DFT results

crystal & space group & theory & result \\
\hline
chalcopyrite ZnSiAs2 & - & r²SCAN, quasi-harmonic to first order & direction-averaged linear expansion coefficient α_L(300 K) computed with the r2SCAN functional 6.51 ppm/K; r2SCAN average linear TEC in the range 300–1000 K 7.2 ppm/K; r2SCAN Grüneisen parameter γ at 300 K 0.86; r2SCAN thermal pressure coefficient at 300 K 1.48 MPa/K \\
Al3SmSrO7 & Cmm2 & r²SCAN, quasi-harmonic to first order & direction-averaged linear expansion coefficient α_L(300 K) computed with the r2SCAN functional 6.9 ppm/K; r2SCAN average linear TEC in the range 300–1000 K 8.2 ppm/K; r2SCAN Grüneisen parameter γ at 300 K 1.08; r2SCAN thermal pressure coefficient at 300 K 2.40 MPa/K \\
Sn3CuNb5 & P63/mcm & r²SCAN, quasi-harmonic to first order & direction-averaged linear expansion coefficient α_L(300 K) computed with the r2SCAN functional 8.2 ppm/K; r2SCAN average linear TEC in the range 300–1000 K 8.6 ppm/K; r2SCAN Grüneisen parameter γ at 300 K 1.83; r2SCAN thermal pressure coefficient at 300 K 3.97 MPa/K \\
Mn2ZnO4 & I41/amd & r²SCAN, quasi-harmonic to first order & direction-averaged linear expansion coefficient α_L(300 K) computed with the r2SCAN functional 7.4 ppm/K; r2SCAN average linear TEC in the range 300–1000 K 8.8 ppm/K; r2SCAN Grüneisen parameter γ at 300 K 1.12; r2SCAN thermal pressure coefficient at 300 K 3.31 MPa/K \\
CaAl2Si6O16 & P1 & r²SCAN, quasi-harmonic to first order & direction-averaged linear expansion coefficient α_L(300 K) computed with the r2SCAN functional 0.46 ppm/K; r2SCAN average linear TEC in the range 300–1000 K 1.8 ppm/K; r2SCAN Grüneisen parameter γ at 300 K 0.04; r2SCAN thermal pressure coefficient at 300 K 0.08 MPa/K \\
chalcopyrite MgSiAs2 & I-42d & r²SCAN, quasi-harmonic to first order & direction-averaged linear expansion coefficient α_L(300 K) computed with the r2SCAN functional 5.0 ppm/K; r2SCAN average linear TEC in the range 300–1000 K 5.8 ppm/K; r2SCAN Grüneisen parameter γ at 300 K 0.61; r2SCAN thermal pressure coefficient at 300 K 0.95 MPa/K; axial thermal expansivity along a at T = 300 K from r²SCAN 8.9 ppm/K; r2SCAN b-axis CTE at 300 K 8.9 ppm/K \\
Rh4Ni2Hf2B & I4/mmm & r²SCAN, quasi-harmonic to first order & direction-averaged linear expansion coefficient α_L(300 K) computed with the r2SCAN functional 7.9 ppm/K; r2SCAN average linear TEC in the range 300–1000 K 8.4 ppm/K; r2SCAN Grüneisen parameter γ at 300 K 1.91; r2SCAN thermal pressure coefficient at 300 K 5.33 MPa/K \\
Co20Mn3B6 & Fm-3m & r²SCAN, quasi-harmonic to first order & direction-averaged linear expansion coefficient α_L(300 K) computed with the r2SCAN functional 12.84 ppm/K; r2SCAN average linear TEC in the range 300–1000 K 14.4 ppm/K; r2SCAN Grüneisen parameter γ at 300 K 2.09; r2SCAN thermal pressure coefficient at 300 K 7.70 MPa/K \\
Pd21Mn11 & P4/mmm & r²SCAN, quasi-harmonic to first order & direction-averaged linear expansion coefficient α_L(300 K) computed with the r2SCAN functional 13.34 ppm/K; r2SCAN average linear TEC in the range 300–1000 K 13.7 ppm/K; r2SCAN Grüneisen parameter γ at 300 K 2.21; r2SCAN thermal pressure coefficient at 300 K 5.96 MPa/K \\
FeCaOSe & Pnma & r²SCAN, quasi-harmonic to first order & direction-averaged linear expansion coefficient α_L(300 K) computed with the r2SCAN functional 9.1 ppm/K; r2SCAN average linear TEC in the range 300–1000 K 10.1 ppm/K; r2SCAN Grüneisen parameter γ at 300 K 0.89; r2SCAN thermal pressure coefficient at 300 K 1.73 MPa/K \\
UCoNi & Imma & r²SCAN, quasi-harmonic to first order & direction-averaged linear expansion coefficient α_L(300 K) computed with the r2SCAN functional 14.1 ppm/K; r2SCAN average linear TEC in the range 300–1000 K 14.5 ppm/K; r2SCAN Grüneisen parameter γ at 300 K 2.04; r2SCAN thermal pressure coefficient at 300 K 5.89 MPa/K \\
ordered Mg0.8Zn0.2Se & Cmc21 & r²SCAN, quasi-harmonic to first order & direction-averaged linear expansion coefficient α_L(300 K) computed with the r2SCAN functional 6.3 ppm/K; r2SCAN average linear TEC in the range 300–1000 K 7.0 ppm/K; r2SCAN Grüneisen parameter γ at 300 K 0.65; r2SCAN thermal pressure coefficient at 300 K 0.97 MPa/K \\